When LaIr<sub>3</sub>Al<sub>2</sub> (P6/mmm) is calculated with r2SCAN, the net magnetization is 0.00 Bohr magnetons per atom.

When spinel CuRh<sub>2</sub>S<sub>4</sub> (Fd-3m) is calculated with isotropic Eliashberg theory in r2SCAN, the isotropic Eliashberg T<sub>c</sub> is 3.1 K. When CuRh2S4 (Fd-3m) is measured, the superconducting temperature is 4.8 K.